Simulation summary

r2SCAN gives the ZnPtSr (100) surface (P4/nmm, No. 129) (film 6.5 angstroms in thickness) a surface energy of 0.9 J/m².
TM gives CuPd2Hf (P4/mmm, No. 123) a density of states within about 0.2 eV of the Fermi level of 0.315 states/eV per atom and a mean Fermi velocity of 6.176 10⁵ m/s.
r2SCAN+D3(BJ) gives an ultrathin sheet of Ga2RaBr6 (R3, No. 146) (2 layers thick) a calculated smallest direct gap of 3.795 eV.
optB88-vdW gives IrPbNaH6 (F-43m, No. 216) (remark: doubtful) a hole mass (harmonic mean over directions) of 2.181 m_e.
r2SCAN predicts that the (110) surface of Mg2AuAg (Fm-3m) (4.6 Å film) has a work function of 3.8 eV.
r2SCAN+SOC gives Mo3W6Nb2 (C2/m, No. 12) a density of states within about 0.4 eV of the Fermi level of 0.449 states/eV per atom.
vdW-DF2 gives PtNi2Cu4 (R3m) a density of states within about 0.4 eV of the Fermi level of 0.769 states/eV per atom and a largest spin moment on one atom of 0.002 μB.
HSEsol gives the Sc2Te3 (010) surface (C2/m, No. 12) (film 6.1 angstroms in thickness) an electron affinity of 3.9 eV.
LDA predicts that neutral hydrogen at an interstitial site in AlRh6V (P4/mmm, No. 123) (32-atom supercell) has a density of states within about 0.4 eV of the Fermi level of 0.799 states/eV per atom.
r2SCAN predicts that the Co2IrCr (001) surface (Cmcm, No. 63) (film 8.0 angstroms in thickness) (remark: doubtful) has a density of states within about 0.2 eV of the Fermi level of 0.986 states/eV per atom, a spin polarisation near the Fermi level of -42.43 % and a largest spin moment on one atom of 2.926 μB.
HISS gives the IrLiF6 (10-10) surface (R-3, No. 148) (film 4.5 angstroms in thickness) a calculated band gap of 2.7 eV.
r2SCAN predicts that A-site-ordered perovskite Cu3Fe4SrO12 (remark: doubtful) has a lattice constant a of 7.280 Å. When Cu3Fe4SrO12 (Im-3) is measured, a = 7.349 Å (cubic AA'3B4O12-type perovskite).
r2SCAN predicts that yttrium incorporated on the titanium sublattice in B11 AuTi (P4/nmm, No. 129) (1 of 16 replaced) has a lattice constant a of 3.360 Å, a lattice constant c of 6.105 Å, a mean distance from the doped site to its 14 nearest neighbours of 3.075 Å and a change in volume per atom of 2.423 %.
PET-OMat-S (machine-learned potential) predicts that the (100) surface of La2NBi (P4/nmm) (9.5 Å film) has a surface energy of 0.7 J/m².
LDA gives Ga2Ag3 (R-3, No. 148) (remark: doubtful) a density of states within about 0.4 eV of the Fermi level of 0.263 states/eV per atom.
PBEsol predicts that SnMg2SiAs4 (I-4, No. 82) has a hole mass (harmonic mean over directions) of 0.238 m_e, a shear modulus (Hill average) of 24.11 GPa, a Young's modulus (Hill average) of 63.29 GPa, an elastic constant C11 of 82.00 GPa and an elastic constant C12 of 43.36 GPa.
r2SCAN gives CuMn5Ge2 (Amm2, No. 38) a formation energy of 0.0 eV per atom.
HLE17 predicts that Zr2Pt2AlBi (I-42d) has a calculated band gap of 0.8 eV.
HSE06 gives the Ga4Ba (100) surface (I4/mmm, No. 139) (film 11.3 angstroms in thickness) a calculated band gap of 0.0 eV.
r2SCAN predicts that the PbBaCl4 (101) surface (P4/mmm, No. 123) (film 4.1 angstroms in thickness) has an electron affinity of 3.6 eV.
vdW-DF2 gives bismuth incorporated on the tellurium sublattice in PdCs2SeTe (Cm, No. 8) (1 of 7 replaced) a net spin moment of the cell of 1 μB and a largest spin moment on one atom of 0.245 μB.
AM05 predicts that Rh3In (P63/mmc) has a volume of 15 Å³ per atom.
LDA predicts that AlZnPS (R3m, No. 160) has a hole mass (harmonic mean over directions) of 0.347 m_e.
WC gives Ca4Sr3 (I4/mmm, No. 139) a formation energy of 0.0 eV per atom.